[SG4] PdPtLa2P2 (space group #187), neutral H in an interstitial position, 24-atom cell: DOS within ~0.4 eV of E_F = 0.326 states/eV per atom
[AM05] Au6Si (space group P4/mmm): DOS within ~0.4 eV of E_F = 0.314 states/eV per atom
[revTPSS] Pd4ZrMg3 (space group #123): DOS within ~0.4 eV of E_F = 0.515 states/eV per atom
[HISS] Sc2FeSi2 (space group #71): DOS within ~0.4 eV of E_F = 0.238 states/eV per atom